At the r2SCAN+rVV10 on rescaled PBEsol geometries level, the crystal surface cut parallel to the (3 1̄ 1) plane of cubic Co in No. 225 (non-reconstructed, misoriented from the (100) plane) (remark: not checked against measurements) shows an electron work function of 4.6 eV.